DFT results

Q: What does PET-OMat-S+D3(BJ) (machine-learned potential) give for PbTiI6 (R3)?
A: The shear modulus (VRH average) is 6.73 GPa, the E_VRH is 16.99 GPa, the elastic stiffness constant C11 is 22.60 GPa, the elastic stiffness constant C12 is 8.42 GPa, the elastic stiffness constant C13 is 6.45 GPa and the elastic stiffness constant C33 is 20.03 GPa.

Q: What does GGA-PBEsol give for SnSiO4 (F-43m)?
A: The shear modulus (VRH average) is 22.69 GPa, the E_VRH is 63.67 GPa, the elastic stiffness constant C11 is 124.3 GPa, the elastic stiffness constant C12 is 101.9 GPa and the elastic stiffness constant C44 is 36.28 GPa.

Q: What does GGA-PBEsol give for ZrHfO4 (I-4m2)?
A: The shear modulus (VRH average) is 43.66 GPa, the E_VRH is 121.7 GPa, the elastic stiffness constant C11 is 356.1 GPa, the elastic stiffness constant C12 is 107.6 GPa and the elastic stiffness constant C13 is 145.9 GPa.

Task: estimate the PET-MAD-S 1.6 (machine-learned potential) result for Ti2WC2Si (P6_3mc).
Answer: shear modulus (VRH average) 118.8 GPa, E_VRH 296.1 GPa, elastic stiffness constant C11 315.2 GPa, elastic stiffness constant C12 109.4 GPa, elastic stiffness constant C13 147.7 GPa and elastic stiffness constant C33 310.4 GPa

Task: estimate the GFN1-xTB (tight binding) result for Mo4S4Se3Te (P3m1) (remark: doubtful: it relaxed to a cell whose proportions differ from the given one's by over 8%).
Answer: shear modulus (VRH average) 25.69 GPa, E_VRH 66.25 GPa, elastic stiffness constant C11 139.9 GPa, elastic stiffness constant C12 25.58 GPa and elastic stiffness constant C13 13.64 GPa

Task: estimate the MACE-MPA-0 (machine-learned potential) result for GaLu3O6 (Cm).
Answer: shear modulus (VRH average) 35.21 GPa and E_VRH 88.79 GPa

Q: What does MACE-MPA-0 (machine-learned potential) give for InAlGa2Sb4 (Cm)?
A: The shear modulus (VRH average) is 23.46 GPa, the E_VRH is 60.35 GPa, the Poisson's ratio (Hill) is 0.286, the Vickers hardness H_V from an empirical formula is 3.543 GPa, the polycrystalline longitudinal sound velocity is 3.921 km/s and the transverse acoustic velocity v_T in polycrystalline form is 2.147 km/s.

Q: What does GFN1-xTB (tight binding) give for fcc Cu?
A: The shear modulus (VRH average) is 16.70 GPa, the E_VRH is 46.51 GPa, the elastic stiffness constant C11 is 85.61 GPa, the elastic stiffness constant C12 is 65.51 GPa, the elastic stiffness constant C44 is 23.47 GPa and the Poisson's ratio (Hill) is 0.393.
As measured, it has a shear modulus of 44.1 GPa (polycrystal, 298 K, annealed), a Young's modulus of 125 GPa (annealed), a C11 of 170 GPa (fcc, single crystal, listed beside 0 K calculations), a C12 of 122.1 GPa (fcc), a C44 of 75.7 GPa (single crystal, 298 K) and a Poisson's ratio of 0.35 (fcc).

Q: What does PET-OMAD-S (machine-learned potential) give for SiC7 (P-43m)?
A: The shear modulus (VRH average) is 309.9 GPa, the E_VRH is 711.0 GPa, the elastic stiffness constant C11 is 670.9 GPa, the elastic stiffness constant C12 is 168.6 GPa and the elastic stiffness constant C44 is 356.6 GPa.

Q: What does MACE-MPA-0+D3(BJ) (machine-learned potential) give for BaSc2TiO6 (Imm2)?
A: The shear modulus (VRH average) is 53.57 GPa, the E_VRH is 140.3 GPa, the Poisson's ratio (Hill) is 0.309, the polycrystalline longitudinal sound velocity is 6.378 km/s, the transverse acoustic velocity v_T in polycrystalline form is 3.351 km/s and the Debye temperature derived from elastic moduli is 475.5 K.

Q: What does MACE-MPA-0 (machine-learned potential) give for ThIrCd (P-62m)?
A: The shear modulus (VRH average) is 28.99 GPa, the E_VRH is 80.23 GPa, the elastic stiffness constant C11 is 142.1 GPa, the elastic stiffness constant C12 is 97.34 GPa, the elastic stiffness constant C13 is 101.3 GPa and the elastic stiffness constant C33 is 151.9 GPa.

Q: What does r²SCAN give for cubic KCdF3?
A: The shear modulus (VRH average) is 24.01 GPa, the E_VRH is 64.29 GPa, the elastic stiffness constant C11 is 131.8 GPa, the elastic stiffness constant C12 is 33.79 GPa and the elastic stiffness constant C44 is 14.23 GPa.